DFT results

Crystal, Space group, Functional, Result, lab value
AuPb, P6_3/mmc, DFT (r2SCAN), density 13.18 g/cm³; energy above competing phases -25 meV/atom; cohesive energy 3.23 eV/atom; states at Fermi level 0.34 per eV per atom, -
AlVO3, R-3, DFT (r2SCAN), density 4.51 g/cm³; energy above competing phases 33 meV/atom; cohesive energy 6.31 eV/atom, -
AsGa3O7, R3m, DFT (r2SCAN), density 5.18 g/cm³; energy above competing phases 16 meV/atom; cohesive energy 4.68 eV/atom, -
rock-salt CTa, -, DFT (PBEsol), density 14.65 g/cm³; energy above competing phases -21 meV/atom; states at Fermi level 0.31 per eV per atom, "density = 14.5 g/cm³ (cubic, 293 K)"
Ag2In4Sc, I4/mmm, DFT (r2SCAN), density 7.74 g/cm³; energy above competing phases 182 meV/atom; cohesive energy 2.84 eV/atom; states at Fermi level 0.46 per eV per atom, -
CHf2N, R-3m, DFT (r2SCAN), density 13.20 g/cm³; energy above competing phases 9 meV/atom; cohesive energy 7.90 eV/atom; states at Fermi level 0.22 per eV per atom, -
alpha-Si3N4, P31c, r2SCAN+rVV10, density 3.20 g/cm³; energy above competing phases -515 meV/atom; cohesive energy 6.14 eV/atom, "density = 3.2 g/cm³ (α, ceramic, hot pressed), cohesive energy = 3993.2 kJ/mol (α)"
Y2PdSb2, P-4m2, r2SCAN+rVV10, density 6.70 g/cm³; energy above competing phases 50 meV/atom; cohesive energy 5.00 eV/atom; states at Fermi level 0.13 per eV per atom, -
YRuCu, Pnma, DFT (r2SCAN), density 7.83 g/cm³; energy above competing phases 207 meV/atom; cohesive energy 4.85 eV/atom; states at Fermi level 0.45 per eV per atom, -
O4PbSi, I-4, DFT (r2SCAN), density 4.63 g/cm³; energy above competing phases 223 meV/atom; cohesive energy 4.91 eV/atom, -
InN4Nb3, Pm-3m, DFT (PBEsol), density 8.42 g/cm³; energy above competing phases 471 meV/atom; states at Fermi level 0.60 per eV per atom, -
O4SrTe, Pbcn, r2SCAN+rVV10, density 5.07 g/cm³; energy above competing phases -90 meV/atom; cohesive energy 4.66 eV/atom, -
CuCd2AlTe4, I-4, r2SCAN+rVV10, density 5.61 g/cm³; energy above competing phases 3 meV/atom; cohesive energy 3.02 eV/atom, -
BCCoY, P4/nmm, DFT (r2SCAN), density 5.84 g/cm³; energy above competing phases 58 meV/atom; cohesive energy 6.09 eV/atom; states at Fermi level 0.54 per eV per atom, -
Ba3MnO24Sr5Ti7, Cm, r2SCAN+U, density 5.54 g/cm³; energy above competing phases 14 meV/atom, -
Ni3PtSi4, P2_1/m, DFT (r2SCAN), density 7.89 g/cm³; energy above competing phases 6 meV/atom; cohesive energy 5.32 eV/atom; states at Fermi level 0.27 per eV per atom, -
CdInSbTe, Pmn2_1, r2SCAN+rVV10, density 5.70 g/cm³; energy above competing phases 16 meV/atom; cohesive energy 2.65 eV/atom, -
RuSbTa, F-43m, DFT (r2SCAN), density 11.51 g/cm³; energy above competing phases -134 meV/atom; cohesive energy 6.06 eV/atom, -
Ni4B2S6O25, P-3, r2SCAN+U, density 3.45 g/cm³; energy above competing phases -12 meV/atom, -
Ge3SbV12, Pmmm, DFT (PBEsol), density 7.37 g/cm³; energy above competing phases 8 meV/atom; states at Fermi level 1.39 per eV per atom, -
CdMg2S2Se, Cmc2_1, r2SCAN+rVV10, density 3.46 g/cm³; energy above competing phases 57 meV/atom; cohesive energy 3.61 eV/atom, -
As2Rb2Sn, Ibam, DFT (r2SCAN), density 3.96 g/cm³; energy above competing phases -17 meV/atom; cohesive energy 2.65 eV/atom, -
PbSc2Se4, Pnma, r2SCAN+rVV10, density 5.96 g/cm³; energy above competing phases 5 meV/atom; cohesive energy 4.77 eV/atom, "PbSc2Se4 (orthorhombic): density = 5.9808 g/cm³ (calculated from lattice parameters, X-ray diffraction)"
ZrCd, P4/nmm, DFT (r2SCAN), density 7.75 g/cm³; energy above competing phases 12 meV/atom; cohesive energy 3.51 eV/atom; states at Fermi level 0.70 per eV per atom, -
GaIn2Se4Tl, I222, r2SCAN+rVV10, density 6.39 g/cm³; energy above competing phases 49 meV/atom; cohesive energy 3.30 eV/atom, -
CaGaSn, P6_3/mmc, rev-vdW-DF2, density 4.97 g/cm³; energy above competing phases -12 meV/atom; states at Fermi level 0.12 per eV per atom, -
AsCuGa2S2, I-4m2, DFT (r2SCAN), density 4.74 g/cm³; energy above competing phases 39 meV/atom; cohesive energy 3.65 eV/atom, -
Ag4Se5Te, I4/m, r2SCAN+rVV10, density 7.38 g/cm³; energy above competing phases 4 meV/atom; cohesive energy 2.96 eV/atom; states at Fermi level 0.44 per eV per atom, -
IrSSb, Pca2_1, rev-vdW-DF2, density 10.21 g/cm³; energy above competing phases -95 meV/atom, "IrSSb (pyrite type, P213): density = 10.45 g/cm³ (298 K, ordered, X-ray density)"
orthorhombic CaHfO3, Pnma, DFT (r2SCAN), density 6.98 g/cm³; energy above competing phases -38 meV/atom; cohesive energy 7.05 eV/atom, -
In2K2O6Pb, Cmcm, DFT (r2SCAN), density 5.73 g/cm³; energy above competing phases -10 meV/atom; cohesive energy 4.00 eV/atom, -
sulvanite-type Cu3NbTe4, -, r2SCAN+rVV10, density 6.38 g/cm³; energy above competing phases -80 meV/atom; cohesive energy 3.95 eV/atom, -